Computed values

gaseous B2Br4, name: diboron tetrabromide by r2SCAN-D4//ωB97X-D3(BJ) => adiabatic IE 9.13 eV
GaAs, interstitial P, 1×10²⁰ cm⁻³ of defects in the +1 charge state, neglecting phonon-carrier scattering by r2SCAN + T-matrix and Boltzmann transport (remark: this method missed its lab check on dopants that give free carriers; the defect's scattering is probably a little low) => lattice contribution to the thermal conductivity at 200 K 22.3 W/m-K, lattice contribution to the thermal conductivity at 400 K 14.1 W/m-K, lattice contribution to the thermal conductivity at 600 K 10.4 W/m-K
amorphous indium gallium zinc oxide with an atomic ratio of In:Ga:Zn = 1:3:2, Zn atom (bonded to 4 O; 2.57 Å from the defect) at an O vacancy holding two H (charge 0; as two H on metals; the missing O was bonded to 1 In, 1 Ga and 2 Zn; nearest metals Zn at 1.7 Å, Ga at 1.9 Å, Zn at 2.3 Å, In at 2.4 Å and Zn at 3.5 Å) by r2SCAN (remark: not checked against measurements; a learned potential made the glass; with the core hole its sign may differ) => initial-state contribution to the Zn 1s binding energy shift from the average over Zn atoms in the defect-free film 0.00 eV, initial-state Zn 1s core-level binding energy shift relative to the same atom in the defect-free structure -0.01 eV
AlAs, interstitial Ti by DD-RSH-CAM => nearest-neighbor Ti-Al distance (charge state +2) 2.66 angstrom, nearest-neighbor Ti-Al distance (charge state +1) 2.61 angstrom
SiCl2/a-SiO2 with 4.1 surface OH groups per nm², undissociated, 0.69 molecules/nm² by r2SCAN+rVV10 (remark: one small patch, and a learned potential made the glass; the surface is metastable, as it has a lower form; at best metastable, as a reacted form is lower in r2SCAN+rVV10) => surface distortion energy 0.51 eV, E_def(adsorbate) 0.17 eV, adsorbate-slab interaction energy, excluding deformation energies -1.72 eV, nonlocal dispersion contribution to the adsorption energy -0.19 eV, zero-point vibrational energy difference upon adsorption 0.04 eV, highest adsorbate harmonic frequency 444 cm^-1
cubic NaCl (110) surface (space group Fm-3m), stepped cleavage, 15.8 Å slab model with lateral cell dimensions of 5.60 × 7.92 Å by r2SCAN (remark: may be a surface state) => energy to raise an electron from the highest filled state to the vacuum level 6.92 eV
Pca2₁ ZrO2 with 6.25% Ti on the cation sites, in-plane lattice fixed to the polar phase's (111) plane at 0% biaxial strain, most stable orientation of this phase, one Zr30Ti2O64 special quasirandom structure by r2SCAN+rVV10 (remark: not checked against measurements) => film energy relative to the polar orthorhombic phase (Pca2_1) film 0.0 meV per formula unit
step in which adsorbed CH3C(O)CHC(CH2)O and adsorbed O react to give adsorbed CH2C(O)CHC(CH2)O and adsorbed OH on Ru(0001) by r2SCAN+rVV10//rev-vdW-DF2 (remark: the same calculation in rev-vdW-DF2 missed its lab check; the barrier may be too low, as DFT didn't follow the whole path) => activation energy relative to the separately adsorbed reactants 1.38 eV
Zn-doped polar orthorhombic Hf0.5Zr0.5O2 (Pca2₁) with Zn on 6.25% of cation sites and charge-compensating vacancies on 3.12% of O sites, σ = 0, one Hf15Zr15Zn2O62 SQS supercell, coherent polarization reversal with polar/spacer layer exchange by r2SCAN+rVV10 (remark: this method missed its lab check; real films switch at far lower fields) => forward-switching intrinsic E_c, from the steepest gradient of the energy–polarization path 9.5 MV/cm, backward-switching intrinsic E_c, from the steepest gradient of the energy–polarization path 4.4 MV/cm
aqueous conversion of [Cu(HPO4)(H2O)4] (square pyramidal, doublet, ligand bound by 1 phosphoryl O, protonated at phosphoryl O) to [Cu(HPO4)(H2O)4] (octahedral, doublet, ligand bound by 2 phosphoryl O, protonated at phosphoryl O), ligand, in any protonation state: phosphate by ωB97M-V/SMD//B3LYP-D4 with no outer waters (remark: not checked against measurements) => ΔG° at 25 °C 1.8 kJ/mol
silicon atom replacing selenium in a free-standing InSe monolayer by r2SCAN+rVV10+SOC (remark: such values missed their lab check) => (2+/+) charge transition level above the VBM -0.34 eV, (2+/+) charge transition level below the CBM 2.39 eV, absolute (+2/+1) transition level (vacuum level = 0) -6.58 eV, (+/0) charge transition level above the VBM 0.13 eV, (+/0) charge transition level below the CBM 1.92 eV, absolute (+1/0) transition level (vacuum level = 0) -6.11 eV
vapor-phase oxidative addition (OA) step MoBr4 + H2 → MoH2Br4 by ωB97X-D3(BJ) => d(H–H) of the cleaved bond in the product 1.55 angstrom, Mayer bond order between the formerly bonded H atoms in the product 0.03, product Mo-H bond length (bond formed by the reaction) 1.62 angstrom, Mayer bond order of the new Mo-H bond in the product 0.87, Hirshfeld charge on Mo in the product 0.53 e